Computed values

With r²SCAN+rVV10, we obtain for monoclinic Sc2SbTe5 (No. 6) an average volume per atom of 31.2 Å³ per atom.

Calculations on hexagonal WReC (No. 186) with r²SCAN yield a modulus of rigidity of 173 GPa and an E-modulus of 452 GPa.

Calculations on trigonal ZnTa2N4 (No. 164) with r²SCAN yield a calculated electronic band gap of 1.62 eV.

With HSE, we obtain for orthorhombic AgTiO3 (No. 65) a total magnetic moment per atom of 0.00 μB/atom.

Calculations on chalcopyrite BeSiAs2 (I-42d) with diffusion Monte Carlo on cohesion (with LDA's fixed nodes, against r²SCAN) yield a DMC correction to the cohesive energy of -0.07 eV atom⁻¹.

Calculations on triclinic AlWO5 (No. 2) with r²SCAN+rVV10 yield a heat of formation of -2.47 eV atom⁻¹.

With r²SCAN+rVV10, we obtain for monoclinic PtGa2SiS6 (No. 15) a total magnetic moment per atom of 0.00 μB/atom.

Calculations on MnCoNi2Ge2 (P-3m1) with r²SCAN yield a density ρ of 8.55 g cm⁻³, an energy relative to the most stable decomposition products of 46 meV per atom, a cohesive energy (E_coh) of 4.42 eV atom⁻¹ and a N(EF) of 0.33 per eV per atom.

With r²SCAN, we obtain for orthorhombic BaCu4O5 (No. 51) a maximum local magnetic moment of 0.58 μB and a volume magnetization μ0M of 0.00 T.

With r²SCAN+rVV10, we obtain for triclinic scandium thiophosphate (No. 2) a modulus of rigidity of 15 GPa and an E-modulus of 37 GPa.

With r²SCAN, we obtain for tetragonal Ti3RuIr (No. 107) an average volume per atom of 14.9 Å³ per atom.

Calculations on orthorhombic GaZr3N5 (No. 36) with r²SCAN yield a heat of formation of -1.48 eV atom⁻¹.

With r²SCAN, we obtain for monoclinic MoTcO5 (No. 15) an average volume per atom of 14.7 Å³ per atom.

With r²SCAN, we obtain for orthorhombic ZnGa2SiN4 (No. 31) a heat of formation of -0.81 eV atom⁻¹.

Calculations on tetragonal ordered As2TeS2 (No. 141) with r²SCAN+rVV10 yield a density ρ of 3.07 g cm⁻³, an energy relative to the most stable decomposition products of 172 meV per atom and a cohesive energy (E_coh) of 2.91 eV atom⁻¹.

With r²SCAN, we obtain for monoclinic Sc4MgSi2 (No. 12) (remark: the magnetic order is undecided) a total magnetic moment per atom of 0.05 μB/atom.

With r²SCAN+rVV10, we obtain for tetragonal zinc aluminum sulfide (No. 82) (nonmagnetic calculation) a calculated electronic band gap of 3.60 eV. Experimentally, ZnAl2S4 (spinel, Fd-3m) has a band gap of 3.42 eV.

Calculations on rhombohedral ZrNbMn4(21-31) (No. 160) with r²SCAN+rVV10 yield a surface energy γ of 2.37 J/m².

With r²SCAN+rVV10, we obtain for W2Au3P5 (Pm) (no spin) a density ρ of 11.59 g cm⁻³, a cohesive energy (E_coh) of 4.81 eV atom⁻¹ and a N(EF) of 0.205 per eV per atom.

With r²SCAN+DMFT at 600 K with a fixed double counting, we obtain for tetragonal Mg2CoRh5B2 (No. 127) (double counting: fixed, bands: r2scan, kelvin: 600) a magnetic-ion contribution to the states at the poorer edge of the DMFT gap (0 if there is no gap or a wide band sets it) of 0.00 %.

Calculations on rhombohedral CoGa2Se3 (No. 166) with r²SCAN+rVV10 yield a total magnetic moment per atom of 0.00 μB/atom.

Calculations on triclinic Sr3PtN2S2 (No. 1) with r²SCAN yield a heat of formation of -1.47 eV atom⁻¹.

Calculations on Sc6Ir2B (P-62m) with r²SCAN yield a heat of formation of -0.55 eV atom⁻¹.

With r²SCAN, we obtain for MgV3N4 (P63/mmc) an average volume per atom of 8.7 Å³ per atom.

With r²SCAN+U, we obtain for tetragonal ZnFeInO4 (No. 91) an average volume per atom of 11.7 Å³ per atom.

Calculations on YMnTe3 (Pnma) with r²SCAN+rVV10 yield a total magnetic moment per atom of 0.80 μB/atom.

Calculations on tetragonal AgMg2InTe4 (No. 82) with r²SCAN+rVV10 yield a modulus of rigidity of 13 GPa and an E-modulus of 36 GPa.

With HSE, we obtain for triclinic Ba2Sm2MnFe3O11 (No. 1) (remark: 4f levels left out) a calculated electronic band gap of 0.75 eV.

With r²SCAN, we obtain for hexagonal Ni3Ta7O19 (No. 176) a density ρ of 8.59 g cm⁻³, an energy relative to the most stable decomposition products of 122 meV per atom and a cohesive energy (E_coh) of 6.89 eV atom⁻¹.

With PBEsol+DMFT at 600 K with a fixed double counting, paramagnetic, we obtain for V2Fe3RuBeSi (Pmm2) (double counting: fixed, bands: pbesol, kelvin: 600) a gap in the paramagnetic DMFT spectral function of 0.0 eV, a max. long-lived local moment mz (DMFT, PM phase) of 0.07 μB and a largest DMFT instantaneous local moment m_inst along the spin quantisation axis of 1.74 μB.

Calculations on monoclinic Na2OsVO6(11-1) (No. 12) with r²SCAN yield a surface energy γ of 1.00 J/m².

Calculations on tetragonal CuCoCr2Te6 (No. 115) with r²SCAN+rVV10 yield an average volume per atom of 24.5 Å³ per atom.